monoclinic MgCuO2 (space group Cm) by rev-vdW-DF2 -> net moment 0.25 μB/atom
tetragonal Ba2AlTaSe6 (space group P4/mmm), at 3 GPa by DFT (LDA) -> computed band gap 0.00 eV
rhombohedral YSc2InN4 (space group R3m) by DFT-PBEsol -> mean electron mass 0.40 m_e
tetragonal Fe3CoMnNi (space group P4mm), +2.4% shear strain between [001] and [110] by DFT (LDA) (remark: doubtful) -> net moment 0.54 μB/atom
ScInAl2Se6 (space group R3) by DFT-PBEsol -> elastic Debye temperature 288.5 K
orthorhombic TaTiO4 (space group Cmmm) by r2SCAN+rVV10 -> density of states within about 0.2 eV of the Fermi level 0.424 states/eV per atom, spin polarisation near the Fermi level 73.32 %, largest spin moment on one atom 0.599 μB
trigonal MnCoAsCl (space group P3m1), at 4 GPa by MACE-MPA-0 (machine-learned potential) -> volume 16.7 Å³/atom
SnPbO2 (space group Cmc21), +4.5% biaxial strain in the (001) plane by rev-vdW-DF2 -> volume 19.1 Å³/atom
tetragonal Ni8In2Se (space group P4/mmm), on the lattice of Pd8In2Se by DFT (LDA) -> mean distance to the nearest neighbour 2.634 Å, mean distance from the Ni site to its first shell of neighbours 2.772 Å
tetragonal Fe6PtNi (space group P4/mmm), +0.75% uniaxial strain along [110] by DFT-PBEsol -> density of states within about 0.2 eV of the Fermi level 0.979 states/eV per atom, spin polarisation near the Fermi level -56.46 %, largest spin moment on one atom 2.700 μB, energy relative to the unstrained cell 0.151 meV/atom, uniaxial stress, positive in tension 0.416 GPa
trigonal AgNiSn2 (space group P-3m1) by DFT-PBE -> density of states within about 0.2 eV of the Fermi level 0.447 states/eV per atom, mean Fermi velocity 7.532 10⁵ m/s
tetragonal Mg2HfZrO6 (space group P4/mmm) by HSE06@PBE -> computed smallest direct gap 2.644 eV
TiPdPt2Si3Ge (space group Pm), -1.5% uniaxial strain along [001] by DFT-PBEsol -> lattice constant a 5.600 Å, lattice constant b 3.587 Å, lattice constant c 6.095 Å, density 9.514 g/cm³, mean distance to the nearest neighbour 2.452 Å, shortest distance from Pd to its first shell of neighbours 2.421 Å
TiMo (space group Cmmm), +3% uniaxial strain along [001] by DFT-PBE -> density of states within about 0.2 eV of the Fermi level 1.387 states/eV per atom, mean Fermi velocity 3.999 10⁵ m/s, uniaxial stress, positive in tension 3.557 GPa
hexagonal ZrReS2Te2 (space group P-6m2), at 1.5 GPa by r2SCAN+D3(BJ) -> density of states within about 0.2 eV of the Fermi level 0.898 states/eV per atom
tetragonal PtFe4 (space group I4/mmm) by DFT-PBEsol -> energy of formation -0.02 eV/atom